HSE06 run on SrS (strontium sulphide), vacancy-mediated strontium self-diffusion, rock-salt, q = -2 (remark: not checked against measurements) finished: E_mig for a single NN jump of 4.27 Å = 1.84 eV
r2SCAN+rVV10 run on BiSbTe (Pnma), (101) surface, ending in BiTe over Te finished: mean of the two principal surface stresses (tension positive) = 0.5 N/m
PBE0 run on quartz (silicon dioxide) (P3_221, No. 154), substitutional sulfur impurity at the oxygen site paired with a substitutional zirconium impurity at the silicon site (SO–ZrSi) (remark: S_O–Zr_Si(+3) may not be converged; the host may rearrange around S_O–Zr_Si(+2)) finished: transition level ε(2+/3+) measured from the VBM = 0.88 eV
PBE0 run on CaF2 (calcium difluoride) (Fm-3m, No. 225), fluorine self-interstitial (F(i)) (remark: the host may rearrange around F_i(+1)) finished: transition level ε(0/1+) measured from the VBM = 1.16 eV
r²SCAN run on BaAu3Ge (P4/nmm, No. 129), Au–Ge exchange defect, charge: 0 finished: ΔE for site exchange of a nearby atom pair = 0.25 eV
HSE06 run on wurtzite zinc(II) oxide (P6_3mc, No. 186), substitutional fluorine impurity at the oxygen site paired with a substitutional nitrogen impurity at the oxygen site (FO–NO) (remark: F_O–N_O(+5) has rearranged away from the named sites; F_O–N_O(+5) may not be converged) finished: metastable transition level ε(4+/5+) measured from the VBM = 0.08 eV, metastable transition level ε(4+/5+) measured down from the CBM = 2.45 eV
HSE06 run on defect chalcopyrite zinc aluminum selenide, (001) surface, terminated by a half-occupied layer of Al over 2 Se, from the bulk band edges finished: valence band maximum below the vacuum level = 7.82 eV
r2SCAN+rVV10 run on SnIr2S5 (P2/m) finished: E_vac − E_CBM (monolayer) = 5.15 eV, monolayer thickness excluding van der Waals radii = 11.31 Å, repeat distance per layer in the bulk = 11.87 Å, closest interlayer contact distance = 3.57 Å
r²SCAN run on KLuS2 (potassium lutetium sulfide) (R-3m, No. 166), (0001) surface, terminated by a half-occupied layer of K over S (remark: The ionisation energy lies outside the usual range, so it may be wrong) finished: change in distance of the outermost K atoms from the slab midplane on relaxation = -0.35 Å
HSE06 run on Cu3Sb0.5As0.5S4 (I-42m, No. 121), random substitutional alloy finished: gap from the valence-band maximum to the conduction-band edge at zone-boundary k = (0.5, 0.5, 0.5) = 0.84 eV
r²SCAN run on wurtzite aluminium nitride, substitutional manganese impurity at the aluminum site (MnAl) finished: transition level ε(1+/2+) measured from the VBM = 0.60 eV, transition level ε(0/1+) measured from the VBM = 1.22 eV, acceptor ionization energy (1−/0) = 2.08 eV; vs experiment: AlN (P63mc): defect level above the valence band 2.6 eV (for Mn, deep acceptor, photoionization absorption bands)
r²SCAN run on LaMgZn (P-62m, No. 189), (0001) surface, terminated by La3Zn over Mg3Zn2 finished: work function = 2.96 eV